DFT results

## amorphous In-Ga-Zn oxide (In:Ga:Zn = 3:1:1), Ga atom (bonded to 4 O at 1.82 to 2.00 Å), defect-free, quenched sample 5
HSE06 on r2SCAN geometries results
remark: such values missed their lab check; a learned potential made the glass
quadrupole coupling C_Q of ⁷¹Ga: 25.1 MHz

## Br at the Σ3 (112)[1-10] symmetric tilt grain boundary in bcc Mo, one solute atom per 0.73 nm²
RPBE results
remark: only its sign in r2SCAN was checked against measurements
Rice-Wang change in the work of separation per solute atom (negative if embrittling) (solute left where the cleavage finds it): -4.83 eV

## SnO(001) capped with amorphous Al₂O₃, Al atom (bonded to 4 O at 1.87 to 1.94 Å and 1 Sn at 2.66 Å; 1.3 Å from the defect's centre; 0.6 Å into the amorphous Al2O3 from the interface) at a regular Sn-Al bond with added H (charge +1; 0.3 Å into the SnO from the interface) in a stack
PBEsol ΔSCF on HSE06+D3(BJ) geometries results
remark: atoms' shifts narrowly missed their lab check; one small model of the interface; the passivant doesn't stay bonded at the defect; the named bond stays whole, and another breaks; the frozen core made Al's shifts 12% off in test molecules
core-level Al 2p binding-energy shift (relative to the same atom without the defect): 0.45 eV
initial-state part of the Al 2p shift (relative to the same atom without the defect): 0.52 eV
final-state (screening) part of the Al 2p shift (relative to the same atom without the defect): -0.07 eV

## an SnS-type monolayer of PbGeS2 (Ge and S above, Pb and S below), in a form with no polar shift, on the polar form's lattice
DFT-PBEsol results
remark: not checked against measurements
energy relative to the polar form: 128.53 meV per 4-atom cell

## non-crystalline In-Zn oxide of metal composition In:Zn = 1:2, Zn atom (bonded to 5 O; to 4 O without the defect; 3.92 Å from the defect) at interstitial H (charge -1; as H on metal; nearest metals Zn at 1.6 Å, In at 1.8 Å, Zn at 2.4 Å, Zn at 2.9 Å and Zn at 3.1 Å)
HSE06 on r2SCAN geometries results
remark: such values missed their lab check; a learned potential made the glass; usually not the lowest form at this charge; the sign means little, as η is near 1
quadrupole coupling C_Q of ⁶⁷Zn: -24.7 MHz

## polar orthorhombic (Pca21) ZrO2 with La on 6.25% of the cation sites and compensating vacancies on 1.56% of the O sites, (001) film at +3% biaxial strain, one quasi-random Zr30La2O63 cell, lowest unconstrained path found for polarization reversal in 32 formula units
DFT (LDA) results
remark: not checked against measurements
switching barrier: 32.9 meV per formula unit

## H interstitial near the interface of a-SiO₂ and the (010) face of β-phase Ga₂O₃, 5.3 Å into the β-Ga2O3 from interface 2, bonded to 1 O at charge +1, bonded to 1 O at charge -1
TASK results
remark: one site in one model; shallow levels aren't counted; the H stays a proton, with its electrons on the stack's own atoms
stable charge with the Fermi level at the VBM of β-Ga2O3: 1 e
stable charge with the Fermi level at the CBM of β-Ga2O3: -1 e

## substrate-free ZrO₂ film 6 cation layers thick, cut parallel to the (-111) plane of the monoclinic P21/c crystal, bare, doped with 2 Sc for Zr and 1 O vacancy per 44 Å² cell, dopants in the middle layers
r2SCAN on r2SCAN+rVV10 geometries results
remark: not checked against measurements
solution energy (taking up bixbyite Sc2O3 and giving off monoclinic ZrO2): 0.741 eV per Sc
magnitude of the change on doping in the vacuum-level step: 0.12 eV

## CoSi₂ (space group No. 225), He bound to the Si vacancy, He next to 7 Si and 6 Co
DFT-r2SCAN results
vibrational energy ħω of He in the fixed host (lowest of three modes): 70 meV
vibrational energy ħω of He in the fixed host (middle of three modes): 87 meV
vibrational energy ħω of He in the fixed host (highest of three modes): 87 meV

## Hf(NEtMe)4 adsorbed on bare Ti(0001), coverage 0.64 per nm², intact
r2SCAN+rVV10 results
remark: the slab's magnetism is unchecked; the slab's magnetism is probably much exaggerated; at best metastable, as a reacted form is lower in r2SCAN+rVV10
deformation energy of the surface: 1.60 eV
deformation energy of the adsorbate: 3.27 eV
interaction energy of the deformed adsorbate and surface: -7.64 eV
nonlocal dispersion term of the adsorption energy: -1.26 eV

## Ru(0001), with a quarter layer of O in hcp hollows (2×2), C atom (bonded to 3 H and Si; C-Si 1.86 Å; one of 4 alike) of intact adsorbed SiMe3(NHSiMe3), coverage 0.99 per nm²
RPBE ΔSCF on r2SCAN+rVV10 geometries results
remark: not checked against measurements; the hole is probably overscreened in this small cell
core-level C 1s binding-energy shift (relative to C bonded to 3 H and Si in gaseous SiMe3(NHSiMe3), after adding the adsorbate-free surface's work function): -0.31 eV

## amorphous Ga2O3, Ga atom (bonded to 5 O; 3.41 Å from the defect) at interstitial H (charge -1; as a hydroxyl; nearest metals Ga at 2.4 Å, Ga at 2.5 Å, Ga at 2.6 Å, Ga at 2.6 Å and Ga at 2.9 Å)
DFT-r2SCAN results
remark: not checked against measurements; a learned potential made the glass; metals trap two of the electrons; includes a lasting rearrangement of the glass; without the cell's charged background, about 0.2 eV higher per unit of positive charge; with the core hole its sign may differ
initial-state Ga 1s binding-energy shift (relative to its element's mean in the defect-free film): 0.18 eV
initial-state Ga 1s binding-energy shift (relative to the same atom without the defect): 0.11 eV

## non-crystalline In-Zn oxide of metal composition In:Zn = 1:3, O atom (bonded to 1 In and 3 Zn; 2.69 Å from the defect) at interstitial H (charge +1; as a hydroxyl; nearest metals Zn at 2.3 Å, Zn at 2.5 Å, Zn at 2.5 Å, Zn at 2.5 Å and In at 2.6 Å)
DFT-r2SCAN results
remark: such values missed their lab check; a learned potential made the glass
quadrupole coupling C_Q of ¹⁷O: 3.19 MHz
field-gradient asymmetry η: 0.50

## rock-salt MgO, S on the O site (S_O), charge +3, spin 1/2, about C1 symmetry, nucleus: Mg with 5 O at 1.91 to 2.17 Å and 1 S at 2.35 Å, 2.35 Å from the atom with the most spin
r2SCAN on HSE06 geometries results
remark: this charge is never the stable one
quadrupole coupling eQVzz/h of ²⁵Mg: -5.06 MHz
net spin on the atom (in its Voronoi cell): 0.011 electrons

## the aqueous cleavage of the Ga-As bond of Ga(OH)2(H2O)-AsH2 (a cluster model of GaAs) by acetic acid, 3 further explicit waters, etchant at 1 mol/L, a path on which the metal first binds the new group
LC-ωPBE-D3(BJ)/SMD//B3LYP-D4 results
remark: this method missed its lab check; includes the metal's uptake of water; the metal may hold too few waters
Gibbs energy of the first intermediate relative to the separated reactants (with the bond whole and a new group other than water on the metal, 25 °C): -15.7 kJ/mol
Gibbs energy of the second transition state relative to the separated reactants (H transfer, 25 °C): 44.9 kJ/mol

## diamond-cubic Ge (space group Fd-3m), vacancy of Ge next to a vacancy of Ge, net spin 1 μB at charge -1 and 2 μB at charge -2
HISS results
remark: the spin is unsure; the carrier changes its orbital on the way; from an extrapolated curve; such barriers missed their lab check, and real ones can be far lower
classical capture barrier from the configuration-coordinate curves (electron capture at charge -1): 0.16 eV

## GaInSeTe₂ in a single α-In₂Se₃-type layer with bottom-up stacking Te, Ga, Se, In, Te, relaxed from a polar start, fourfold metal below and sixfold above
DFT-r2SCAN results
remark: not checked against measurements
valence band maximum relative to the vacuum above: -5.643 eV
conduction band minimum relative to the vacuum above: -4.922 eV

## substitutional tin (Sn_Ga) with additional hydrogen near the a-HfO₂/a-InGaZnO₄ heterointerface, 2.4 Å into the amorphous InGaZnO4 from interface 2
DFT-r2SCAN results
remark: one site in one model; not checked against measurements
passivation reaction energy (negative if exothermic) exchanging atoms with H2 molecules (Fermi level at mid-gap of amorphous InGaZnO4): -1.44 eV

## non-crystalline Ga-Zn oxide of metal composition Ga:Zn = 2:1, O atom (bonded to 2 Ga; 2.71 Å from the defect) at an O vacancy with one H 2.8 Å away (charge -1; as H on metal; the missing O was bonded to 2 Ga and 1 Zn; the metals nearest to the vacant site are Ga at 1.5 Å, Ga at 1.5 Å, Zn at 2.6 Å, Ga at 3.5 Å and Zn at 3.5 Å)
LAK on r2SCAN geometries results
remark: such values missed their lab check; a learned potential made the glass; metals trap two of the electrons
quadrupole coupling C_Q of ¹⁷O: -5.02 MHz

## OH-terminated α-cristobalite SiO₂(101), 4.9 single SiOH/nm², reaction O-Mn(C5H5)* + NH3 → O-Mn(NH2)* + CpH (co-reactant's ligand exchange; following O-H* + MnCp2 → O-Mn(C5H5)* + CpH; the grafted Mn is bonded to one O and one OH of the surface), 1.63 nm² cell
transition-state theory on HSE06-D3(BJ)//r2SCAN+rVV10 results
remark: r2SCAN+rVV10 missed its lab check on barriers; the products lie above the transition state; the reference surface isn't in its lowest form
log10 of the rate constant of crossing the barrier in s⁻¹ (from the adsorbed state, 400 °C): 3.0

## excess Ag atom in non-crystalline Al₃O₃N, charge 0, mean over cells' lowest sites
DD-PBE0 on r2SCAN geometries results
remark: not checked against measurements; a learned potential made the glass
solution energy (against a free Ag atom): 0.68 eV

## ScF₃(100) surface at a six-coordinate site, ligand transfer F* + TiCl4 → Cl* + TiFCl3, which hands Cl to a top Sc atom (originally bonded to 6 F), 1.62 nm² cell
r2SCAN+rVV10 results
length of the new Cl-Sc bond in the product: 2.51 Å

## hydroxylated m-HfO₂(-111) surface bearing 2.3 terminal and 2.3 bridging OH plus 2.3 H₂O per nm², reaction O-H* + SiH3(NiPr2) → O-SiH3* + HNiPr2 (first ligand exchange), 1.31 nm² cell
RPBE//r2SCAN+rVV10 results
remark: not checked against measurements
adsorption energy before reaction (negative if bound): 0.50 eV
reaction energy (from the separated reactants to the separated products): 0.49 eV
reaction energy (from the separated reactants to the separated products, at the best site found): -0.59 eV

## clean (010)-oriented NiSi surface (Pnma convention, b shorter than a and c), W atom (bonded to 5 Cl, and to 2 Si and 2 Ni of the surface) of intact adsorbed WCl5, coverage 0.89 per nm²
PBEsol ΔSCF on r2SCAN+rVV10 geometries results
remark: not checked against measurements; the thin slab distorts; the surface is metastable, as it has a lower form; at best metastable, as a reacted form is lower; about the mean of a spin-split line; less sure for a transition metal in a compound
core-level W 4f7/2 binding-energy shift (relative to W bonded to 6 F in gaseous WF6, after adding the adsorbate-free surface's work function): -8.53 eV